Simulation summary

GaMgY (space group P-62m, No. 189)
functional: r2SCAN
bulk modulus: 64 GPa

ZnHgKRbAs2 (space group P3m1, No. 156)
functional: r2SCAN+rVV10
quadrupole coupling size (K): 1.11 MHz
highest NQR line (K): 0.555 MHz
field gradient Vzz (Zn): 11.3 ×10²¹ V/m²
field gradient's asymmetry (Zn): 0.00
quadrupole coupling size (Zn): 33.3 MHz
highest NQR line (Zn): 9.99 MHz